Calculated properties

| compound | system | functional | remark | net s spin on the atom (in its PAW sphere) [electrons] | net p spin on the atom (in its PAW sphere) [electrons] | net d spin on the atom (in its PAW sphere) [electrons] |
|---|---|---|---|---|---|---|
| amorphous form of InGaZnO<sub>4</sub> | In atom (neighbours O at 2.07, 2.12, 2.13, 2.16 and 2.18 Å; nearest metal Zn at 3.19 Å; 4.91 Å from the defect) at an O vacancy holding one H (charge 0; as H on metal; the missing O was bonded to 2 In and 1 Zn; nearest metals In at 2.0 Å, In at 2.0 Å, Zn at 2.2 Å, Ga at 2.9 Å and Ga at 3.0 Å) | LAK on r2SCAN geometries | a learned potential made the glass; it may ionize in a larger cell; this form is never the stable one in HSE06 | 0.002 | 0.001 | 0.000 |